First-principles data

hcp Dy (P63/mmc) by vdW-DF2 (remark: 4f moments left out) -> μ_spin(Dy) 0.00 μ_B [experiment: ordered moment 9.5 μB (for Dy, same in ferromagnetic and helical states, neutron diffraction)]